| Compound | Symmetry | System | Method | Remark | Result |
|---|---|---|---|---|---|
| polar orthorhombic (Pca2_1) Hf0.5Zr0.5O2, Sn on 6.25% of cation sites, uncompensated O vacancies on 3.12% of O sites | - | zero stress, one Hf15Zr15Sn2O62 special quasirandom structure (SQS) | DFT-LDA | not checked against measurements | mean static permittivity (at fixed strain) 23.9; mean optical permittivity 5.55; static permittivity along the long axis a (at fixed strain) 21.4; static permittivity along b (at fixed strain) 25.5; static permittivity along the polar axis c (at fixed strain) 24.8 |
| decomposition of chemisorbed or physisorbed CH3C(CH2)NCCH to surface-bound CH3C(CH)NCCH and H on Co/Si-terminated CoSi(100) | - | - | RPBE//rev-vdW-DF2 | - | activation barrier from the adsorbed reactant 0.63 eV |
| amorphous In-Ga oxide (In:Ga = 2:1) | - | In atom (bonded to 5 O at 2.08 to 2.29 Å), defect-free, quenched sample 1 | DFT (r2SCAN) | such values missed their lab check, which had only other elements; a learned potential made the glass | quadrupole coupling C_Q of ¹¹⁵In -196 MHz; field-gradient asymmetry η 0.75 |
| free pair of neutral neon and bromine atoms | - | pair energy minus the sum of the isolated-atom energies, lowest state found | scalar-relativistic LDA | not checked against measurements | interaction energy (0.45 Å apart) 966.7 eV; interaction energy (0.5 Å apart) 719.2 eV; interaction energy (0.6 Å apart) 420.8 eV; interaction energy (0.7 Å apart) 249.1 eV; interaction energy (0.8 Å apart) 146.9 eV; interaction energy (0.9 Å apart) 88.22 eV |
| free pair of neutral indium and lanthanum atoms | - | lowest-energy electronic solution found | scalar-relativistic r2SCAN | - | highest occupied orbital energy (1.4 Å apart) -3.70 eV; highest occupied orbital energy (1.5 Å apart) -3.65 eV; highest occupied orbital energy (1.6 Å apart) -3.55 eV; highest occupied orbital energy (1.8 Å apart) -3.34 eV; highest occupied orbital energy (2 Å apart) -3.14 eV; highest occupied orbital energy (2.2 Å apart) -2.96 eV |
| the aqueous oxidation of the Si-H bond of Si(GeH3)(SiH3)(OH)-H (a cluster model of SiGe) by H2O2 | - | 3 further explicit waters, etchant at 1 mol/L, multistep oxidation | ωB97M-V/SMD//B3LYP-D4 | this method missed its lab check | Gibbs energy barrier at 25 °C (largest rise from the reactants or any minimum reached first) 126.7 kJ/mol; log10 of the Eyring rate per bond in s⁻¹ (25 °C, 1 mol/L of etchant) -9.4; log10 of the second-order Eyring rate constant per bond in L mol⁻¹ s⁻¹ (25 °C, dilute limit) -9.4 |
| the gas-phase dissociation SiF3I → SiF3 + I | - | - | r2SCAN-D4//ωB97X-D3(BJ) | not checked against measurements | bond dissociation energy at 0 K 3.30 eV |
| a polycrystalline MnP-type NiSi interconnect line with no liner | - | trench twice as deep as wide, 295 K, diffuse walls, grains as long as the conductor is wide | r2SCAN + a Boltzmann-Landauer line model | not checked against measurements; some of the line model's inputs missed their lab checks | resistivity from phonon scattering 9.15 μΩ cm; resistivity added by wall scattering (10 nm wide trench) 9.29 μΩ cm; resistivity added by wall scattering (20 nm wide trench) 4.47 μΩ cm |
| Mo_6 on clean monoclinic HfO2(-111) | - | lowest-energy 3D or upright configuration | r2SCAN+rVV10 | - | shortest Mo-Mo distance within the cluster 2.23 Å; shortest distance to a surface O atom 2.13 Å; net Bader charge on the cluster 0.71 e; net Hirshfeld spin moment on the cluster 0.0 μB; adhesion energy against the free cluster frozen in this shape (positive if bound) 7.40 eV |
| asymmetric [111] tilt grain boundary in fcc Rh with misorientation angle 56.4° and boundary planes (-5 9 -4)/(-18 7 11) | - | - | r2SCAN + Landauer transport | this method missed its lab check; may depend on the cell's size; a form of nearly equal energy has another resistance; may not be converged | specific resistance 0.409 fΩ m²; mean electron reflection probability (incident from the (-5 9 -4) grain) 48.4 %; mean electron reflection probability (incident from the (-18 7 11) grain) 48.9 %; Landauer conductance per area 1.190 ×10¹⁵ S/m² |
| cerium(IV) oxide (CeO2) | Fm-3m | fluorite lattice, pulled along [110], free to deform laterally and in shear | DFT (r2SCAN) | past the first instability in r2SCAN | strain energy (at 30% tensile strain) 317.6 meV/atom; strain energy (at 32.5% tensile strain) 353.2 meV/atom; strain energy (at 35% tensile strain) 388.3 meV/atom |
| ruthenium monoaluminide (RuAl) | Pm-3m | substrate-free layer, 0.75 nm thick, parallel to the (100) plane, 5 atomic layers, Al-terminated on both sides, ordered O adlayer of 5.6 atoms/nm² on the top surface | DFT (r2SCAN) | not checked against measurements | adsorption energy per O atom (against ½ O2, negative if bound, without zero-point energy) -3.15 eV |